DFT results

rMS-RPBEl run on Al3Ir (P6_3/mmc, No. 194), (0001) face, 3.9 Å slab finished: surface energy = 1.76 J/m2
HSE06 run on YScAuAg (F-43m), (110) surface, 7.4 Å film finished: computed electronic band gap = 0.00 eV
SCAN run on magnesium orthovanadate (Mg3V2O8) (Cmce, No. 64), Co_V, sublattice concentration 1/4 (remark: doubtful: it includes the strain energy of another functional's geometry) finished: substitution energy E_sub = 7.82 eV
HSE06 run on BaO4Sc2 (I4_1/amd, No. 141), Cl_O, sublattice concentration 1/16 finished: computed largest eigenvalue gap in the neighborhood of the Fermi level = 3.329 eV, computed occupied-unoccupied gap = 1.048 eV, net magnetic moment of the simulation cell (spin only) = 1 μ_B, largest local magnetic moment (spin contribution) = 0.169 μ_B
r2SCAN run on rock-salt scandium monosulfide, K_Sc, sublattice concentration 1/16 finished: a-axis lattice constant = 5.269 Å, average distance from the dopant site to its 6 nearest neighbors = 2.761 Å, lattice volume change on a per-atom basis = 2.944 %
r2SCAN+D3(BJ)-ATM run on tetragonal potassium niobium oxide, S_O (next to 2 Nb), sublattice concentration 1/24 finished: substitution energy E_sub = 4.17 eV
HSE06 run on Ni3Sn-type InTi3, (10-10) face, 15.2 Å slab finished: DOS near EF (about ±0.2 eV) = 0.725 states/eV per atom
HSE06 run on Sc3Cu4Si2 (P-62m) finished: DOS near EF (about ±0.4 eV) = 0.380 states/eV per atom
WC run on Br2Cs (I4/mmm, No. 139), (110) face, 10.3 Å slab finished: EA = 3.54 eV
HSE06 run on GaMgS4Y (Imma, No. 74) finished: computed largest eigenvalue gap in the neighborhood of the Fermi level = 1.395 eV, computed occupied-unoccupied gap = 1.395 eV
HSE06 run on BiGaPt5 (P4/mmm, No. 123), Pb_Bi, sublattice concentration 1/4 finished: DOS near EF (about ±0.4 eV) = 0.258 states/eV per atom
r2SCAN+D3(BJ)-ATM run on Al2AsGaSb2 (I-4m2, No. 119), (100) face, 4.2 Å slab finished: E_vac − E_VBM = 5.18 eV
r2SCAN+SOC run on C4Mo2NbTi (C2/m, No. 12) (remark: doubtful: it includes the strain energy of another functional's geometry) finished: formation enthalpy = -0.46 eV atom⁻¹
r2SCAN run on Co2In2LaY3 (Cm, No. 8) finished: volume per atom = 24.6 Å^3/atom
LDA run on copper gallium telluride (CuGaTe2) (P3m1, No. 156) finished: DOS near EF (about ±0.2 eV) = 0.261 states/eV per atom, Fermi velocity averaged over the Fermi surface = 3.278 10⁵ m/s
HSE06 run on GeHgSe (P2_1/m, No. 11), (100) face, 7.9 Å slab finished: EA = 3.79 eV